rVV10 run on monoclinic BiCrCl₆ (space group C2, #5) finished: largest spin moment on one atom = 2.737 μB
LAK run on wurtzite MnTe, +1% biaxial strain in the (10-10) plane (remark: not the ground state) finished: largest spin moment on one atom = 4.453 μB [experimental value: unstrained MnTe (NiAs type, P63/mmc): ordered moment = 5 μB (for Mn)]
hybrid DFT (HSE06) run on tetragonal Cr₂FeGaN (space group P4/mmm, #123), +1.2% biaxial strain in the (001) plane finished: largest spin moment on one atom = 2.582 μB
DFT-PBEsol run on tetragonal CoSnF₆ (space group I4/m, #87), spins alternating (101) planes finished: largest spin moment on one atom = 2.619 μB
BLYP run on trigonal LaNiO₆Br (space group P312, #149) (remark: not the ground state) finished: largest spin moment on one atom = 0.000 μB
PBE+U run on triclinic Ba₂SrV₃O₉ (space group P1, #1) finished: largest spin moment on one atom = 1.790 μB
DFT (r2SCAN) run on monoclinic Mg₂Cr₂O₇ (space group C2/m, #12), spins up-up-down finished: largest spin moment on one atom = 1.101 μB, energy relative to the parallel start = 0.509 meV per Cr atom
DFT-PBEsol run on rhombohedral LiFeSn₂O₆ (space group R3, #146), spins parallel finished: largest spin moment on one atom = 3.950 μB